Q: What does r2SCAN with HSE06 band edges give for interstitial H in YAlF6 [Fm-3m] (in the growth that favours it most)?
A: The energy of formation for net charge +1 with the electron chemical potential at the VBM is -3.06 eV and the energy of formation for net charge -1 with the electron chemical potential at the VBM is 9.51 eV.

Q: What does HSE06 give for La_Hf–Sc_Hf in monoclinic ordered Hf0.5Zr0.5O2 [Pc] (ordered mixed crystal)?
A: The spin magnetic moment in the -2 charge state is 0 μ_B.

Task: estimate the r²SCAN result for the (001) surface of SrRuO3 [P21/m] (ending in O over Sr).
Answer: outward relaxation of surface O atoms relative to the slab center -0.11 Å

Task: estimate the HSE06 result for Sn on In's site in InSbS3 [Pnma] (remark: further charges may be stable).
Answer: (-/+) thermodynamic transition level above the valence band edge 1.86 eV and (-/+) thermodynamic transition level below the conduction band edge 0.28 eV